Calculated properties

## C₂H₆N₁₀S₂ (P1̄)
r2SCAN+D3(BJ) results
calculated minimum vertical band gap: 2.489 eV